DFT results

At the harmonic transition-state theory on rev-vdW-DF2 level, the reaction NiO(tmeda)* → Ni(tmeda)* + O* on Ni(111) (tmeda: tetramethylethylenediamine) (remark: this method missed its lab check on barriers; the saddle has no imaginary mode on a rigid slab) shows a log10 of the forward rate constant in s⁻¹ at 200 °C of 12.2, a log10 of the forward rate constant in s⁻¹ at 300 °C of 12.3, a log10 of the forward rate constant in s⁻¹ at 400 °C of 12.4 and a log10 of the reverse rate constant in s⁻¹ at 300 °C, per site at unit coverages of 12.0.